{"formula": "gallium oxide", "sg": "C2/m", "case": "migration of the iron interstitial, β-phase, charge state +2, unpaired electrons: 4", "xc": "DFT (r2SCAN)", "energy barrier for migration along [0 1 0] [eV]": 0.28, "upper bound to the energy barrier for 2D migration in the (2 0 -1) plane [eV]": 1.04, "three-dimensional diffusion barrier (upper limit) [eV]": 1.19}
{"formula": "InGaAs2", "case": "migration of the zirconium interstitial, ordered zinc-blende, charge state +2", "xc": "RPA+ on HSE06's orbitals", "remark": "The program warned of gap_may_close", "ΔE_m for migration in the (0 0 1) plane [eV]": 1.07}
{"formula": "zinc selenide", "case": "migration of the lanthanum interstitial, zinc-blende, charge state +3", "xc": "DFT (r2SCAN)", "remark": "this method missed its lab check", "E_mig for diffusion in three dimensions [eV]": 0.56}
{"formula": "tin dioxide", "sg": "P4_2/mnm", "case": "migration of the boron interstitial, rutile, charge state +3", "xc": "hybrid DFT (HSE06)", "energy barrier for migration along [0 0 1] [eV]": 1.02}
{"formula": "disilicon dinitride oxide", "case": "migration of the potassium interstitial, orthorhombic, charge state +1", "xc": "RPA+ on r2SCAN's orbitals", "remark": "this method missed its lab check", "migration energy barrier in the [0 0 1] direction [eV]": 0.91}
{"formula": "Y3Al5O12", "sg": "Ia-3d", "case": "Zn migration by the interstitial mechanism, garnet, charge +2", "xc": "hybrid DFT (HSE06)", "barrier to long-range migration in three dimensions [eV]": 0.83}
{"formula": "GaP", "case": "Li migration by the interstitial mechanism, zinc-blende, charge +1", "xc": "CCSD(T) embedded in RPA+", "remark": "The region's orbitals weren't clearly set apart from the rest in both structures, so the two regions may not be alike", "E_mig for diffusion in three dimensions [eV]": 0.66}
{"formula": "Y2O3", "sg": "Ia-3", "case": "N migration by the interstitial mechanism, bixbyite, charge -3", "xc": "hybrid DFT (HSE06)", "remark": "In r2SCAN a form with the displaced host atom further from the guest, or the host further rearranged, lies up to 0.3 eV below the lowest compact form", "barrier to long-range migration in three dimensions [eV]": 2.13}
{"formula": "aluminum nitride", "sg": "P6_3mc", "case": "indium–vacancy pair moving on the aluminum sublattice, wurtzite, charge state -3", "xc": "DFT (r2SCAN)", "ΔE_m for migration in the (0 0 1) plane [eV]": 2.42, "highest transition state energy for dopant hopping [eV]": 1.10, "three-dimensional diffusion barrier (upper limit) [eV]": 2.72}
{"formula": "alumina", "case": "silicon–vacancy pair moving on the aluminum sublattice, θ-phase, charge state -2", "xc": "DFT (r2SCAN)", "remark": "this method missed its lab check", "migration energy barrier in the [0 1 0] direction [eV]": 3.35}
{"formula": "zinc telluride", "case": "migration of the tin interstitial, zinc-blende, charge state +2", "xc": "RPA+ on HSE06's orbitals", "remark": "this method missed its lab check", "E_mig for diffusion in three dimensions [eV]": 0.90}
{"formula": "aluminum arsenide", "sg": "F-43m", "case": "migration of the indium interstitial, zinc-blende, charge state +3", "xc": "hybrid DFT (HSE06)", "barrier to long-range migration in three dimensions [eV]": 1.52}
{"formula": "GaAs", "sg": "F-43m", "case": "Be migration by the interstitial mechanism, zinc-blende, charge +2", "xc": "DFT (r2SCAN)", "barrier to long-range migration in three dimensions [eV]": 0.73}
{"formula": "tantalum nitride", "sg": "P-6m2", "case": "platinum–vacancy pair moving on the tantalum sublattice, WC-type", "xc": "DFT (r2SCAN)", "ΔE_m for migration in the (0 0 1) plane [eV]": 3.47, "highest transition state energy for dopant hopping [eV]": 2.92, "three-dimensional diffusion barrier (upper limit) [eV]": 4.24}
{"formula": "SiC", "case": "B migration by the interstitial mechanism, 4H, charge +1", "xc": "RPA+ on HSE06's orbitals", "remark": "this method missed its lab check", "ΔE_m for migration in the (0 0 1) plane [eV]": 0.90}
{"formula": "boron arsenide", "case": "migration of the chlorine interstitial, zinc-blende, charge state +1", "xc": "RPA+ on r2SCAN's orbitals", "remark": "this method missed its lab check", "E_mig for diffusion in three dimensions [eV]": 1.63}